Calculated properties

r2SCAN predicts that HfCu2P2 (P-3m1) has an energy above competing phases of -64 meV/atom.
r²SCAN+rVV10 gives Ti<sub>2</sub>B<sub>2</sub>N (No. 166) an energy above competing phases of 73 meV/atom and a states at Fermi level of 0.33 per eV per atom.
r2SCAN gives Ca<sub>2</sub>MgPN (No. 46) an energy above competing phases of 37 meV/atom.
r²SCAN+U predicts that La<sub>2</sub>CoGaO<sub>6</sub> (No. 148) has an energy above competing phases of -3 meV/atom.
r2SCAN predicts that Li2PtP2 (P4/mbm) has an energy above competing phases of -4 meV/atom and a states at Fermi level of 0.26 per eV per atom.
r2SCAN predicts that lithium thiophosphate (Li<sub>3</sub>PS<sub>4</sub>) (No. 8) has an energy above competing phases of 26 meV/atom.
HSE06 predicts that Zn<sub>3</sub>SiO<sub>5</sub> (No. 160) has an energy above competing phases of 70 meV/atom.
rev-vdW-DF2 predicts that antimony(III) telluride (Sb<sub>2</sub>Te<sub>3</sub>) (No. 160) has an energy above competing phases of 11 meV/atom.
r²SCAN+rVV10 predicts that ordered La<sub>3</sub>In<sub>0.5</sub>Ga<sub>0.5</sub> (No. 123) has an energy above competing phases of 31 meV/atom and a states at Fermi level of 1.51 per eV per atom.
HSE06+D3 predicts that ordered Zn<sub>2</sub>SeI<sub>1.5</sub>Br<sub>0.5</sub> (No. 5) has an energy above competing phases of 8 meV/atom.
r2SCAN gives TbCoNiSi6 (Cmcm) an energy above competing phases of 80 meV/atom.
r2SCAN gives LaBiAl<sub>2</sub>O<sub>6</sub> (No. 146) an energy above competing phases of 34 meV/atom.
r2SCAN predicts that LuIn<sub>2</sub> (No. 191) has an energy above competing phases of 58 meV/atom and a states at Fermi level of 0.38 per eV per atom.
r2SCAN gives Th<sub>2</sub>Bi (No. 139) an energy above competing phases of 17 meV/atom and a states at Fermi level of 0.72 per eV per atom.
r²SCAN+rVV10 gives LaPS<sub>4</sub> (No. 58) an energy above competing phases of 27 meV/atom.
r2SCAN predicts that LiSi<sub>8</sub> (No. 160) has an energy above competing phases of 101 meV/atom, a cohesive energy of 4.27 eV/atom and a states at Fermi level of 0.24 per eV per atom.
r2SCAN predicts that LiDyTi<sub>2</sub>O<sub>6</sub> (No. 31) has an energy above competing phases of 43 meV/atom.
r²SCAN+rVV10 predicts that AgMgF<sub>3</sub> (No. 148) has an energy above competing phases of 59 meV/atom.
r2SCAN predicts that Li<sub>2</sub>YIn (No. 225) has an energy above competing phases of -30 meV/atom and a states at Fermi level of 0.22 per eV per atom.
r²SCAN+rVV10 gives Sr<sub>2</sub>PtGaGe<sub>2</sub> (No. 156) an energy above competing phases of 32 meV/atom and a states at Fermi level of 0.22 per eV per atom.
r²SCAN+rVV10 gives CsMgVO<sub>4</sub> (No. 146) an energy above competing phases of 27 meV/atom.
r2SCAN predicts that WO3 (Cc) has an energy above competing phases of 25 meV/atom.
r²SCAN+rVV10 gives K<sub>3</sub>BN<sub>2</sub> (No. 136) an energy above competing phases of 43 meV/atom.
r2SCAN gives Mg2Ir3Ge (P63/mmc) an energy above competing phases of 32 meV/atom and a states at Fermi level of 0.67 per eV per atom.
r2SCAN predicts that BaPtC<sub>3</sub> (No. 191) has an energy above competing phases of -13 meV/atom and a states at Fermi level of 0.29 per eV per atom.
r2SCAN gives CaYb<sub>2</sub>Ga<sub>2</sub>H<sub>2</sub> (No. 139) an energy above competing phases of 15 meV/atom and a states at Fermi level of 0.64 per eV per atom.
r2SCAN predicts that La3PdPt2Sn3 (P-62m) has an energy above competing phases of -9 meV/atom and a states at Fermi level of 0.34 per eV per atom.
r²SCAN+rVV10 predicts that Ba<sub>2</sub>CdI<sub>3</sub>Br<sub>3</sub> (No. 157) has an energy above competing phases of 139 meV/atom.
r2SCAN gives CsKAu (No. 62) an energy above competing phases of 36 meV/atom and a states at Fermi level of 0.78 per eV per atom.
r2SCAN gives CaRhGeH (P4/nmm) an energy above competing phases of 25 meV/atom and a states at Fermi level of 0.19 per eV per atom.
r²SCAN+rVV10 predicts that Ti<sub>2</sub>Mo<sub>3</sub>Si<sub>3</sub> (No. 1) has an energy above competing phases of -20 meV/atom and a states at Fermi level of 0.59 per eV per atom.
r2SCAN gives TaNiH<sub>2</sub> (No. 63) an energy above competing phases of 39 meV/atom.